* orthorhombic antimony triselenide, carbon interstitial defect (Cᵢ): DD-RSH-CAM nearest-neighbor C-Se distance (charge state +4) 1.78 angstrom, nearest-neighbor C-Se distance (charge state +2) 1.97 angstrom, nearest-neighbor C-Se distance (charge state -2) 1.91 angstrom